* NiAs-type scandium monotelluride (space group P63/mmc): DFT (r2SCAN) in-plane ρλ product 28.78 10⁻¹⁶ Ω m², ρλ along the c-axis 12.68 10⁻¹⁶ Ω m²
* ScGaAl3As5 (space group Imm2): SevenNet-0 (machine-learned potential) bulk modulus 65 GPa